First-principles data

| Compound | Symmetry | Functional | Remark | Density of states within about 0.4 eV of the Fermi level [states/eV per atom] |
|---|---|---|---|---|
| Ti3Pt2PdZn2Al | Amm2, no. 38 | HSE | doubtful: the cells may be in different spin or electronic states, so their differences needn't come from the stated change | 0.475 |